First-principles data

Within PBE, Al2Ga2PAs2Sb (Cm) (2 + 2 superlattice) is found to have a Debye temperature from elastic constants of 342.0 K.